First-principles data

La₂Y₆AgAu₃ (space group I4mm)
functional: SOGGA
atomic volume: 25.7 Å³/atom

Hf2RuZn (space group P4/mmm)
functional: PBEsol
atomic volume: 17.0 Å³/atom

InGa₃As₄ (space group Pm3̄m)
functional: HSE06
atomic volume: 20.0 Å³/atom

Cd₂AlIn₃O₈ (space group R3̄m)
functional: MACE-MPA-0 (machine-learned potential)
atomic volume: 13.5 Å³/atom

MgLu₃Rh₃ZnCu (space group Pm)
functional: r2SCAN
atomic volume: 18.2 Å³/atom

La₂SnGe₂ (space group P4/mbm)
functional: PET-MAD-S 1.6 (machine-learned potential)
atomic volume: 26.3 Å³/atom

TaNbCo₂P₂ (space group Pmn2₁)
functional: PBEsol
atomic volume: 12.4 Å³/atom

SnSi4Ge4C (space group P1)
functional: PET-OMat-S (machine-learned potential)
atomic volume: 20.4 Å³/atom

LaHO₂ (space group P2₁/m)
functional: HSE06
atomic volume: 13.4 Å³/atom

Mg₂NbIr (space group F4̄3m)
functional: r2SCAN
atomic volume: 16.4 Å³/atom

VMo2 (space group I4/mmm)
functional: PBEsol
atomic volume: 14.5 Å³/atom

BaAgAuSnSe₄ (space group C2)
functional: PET-OMat-S (machine-learned potential)
atomic volume: 30.1 Å³/atom